B3LYP-D4/C-PCM gives the second intermediate in the aqueous oxidation of the Si-Ge bond of SiH2(OH)-GeH3 (a cluster model of SiGe) by H2O2 with F⁻ (3 further explicit waters, etchant at 1 mol/L, its parts already together, multistep oxidation; at this point: adduct) a r(Si–Ge_leaving) of 2.391 angstrom. B3LYP-D4/C-PCM gives the SiH2(OH)-GeH3 cluster model of SiGe at the intermediate of its aqueous Si-Ge bond cleavage by HF with H3O⁺ (3 further explicit waters, etchant at 1 mol/L, its parts already together, associative path; at this point: adduct) a r(Si–Ge_leaving) of 2.497 angstrom, an internuclear separation R(Si–F) of the new bond of 1.852 angstrom and an angle between the newly bound group and the leaving group at the reaction center of 180 deg. B3LYP-D4/C-PCM gives the wet-etch intermediate for aqueous cleavage of the Si-Ge bond in Si(GeH3)(OH)2-GeH3, a cluster model of SiGe, by water (1 further explicit water, in pure water, direct path with no adduct; at this point: with the bond broken and a new group on the center) a r(Si–Ge_leaving) of 4.202 angstrom.